DFT results

cobalt (space group No. 194), brittle cleavage along a (0001) sheet of Ca solutes occupying Co lattice sites, 4.78 Ca per nm² or 1 per 4 primitive cells of the plane, neutral cell, cut between atomic planes 1.98 Å apart, with Ca in the crystal before cleaving
functional: PBEsol
Ca Bader charge: 0.94 e
closest Ca-Co contact: 2.457 angstrom
Ca magnetic moment: 0.16 Bohr magnetons
out-of-plane expansion at the sheet: 0.32 angstrom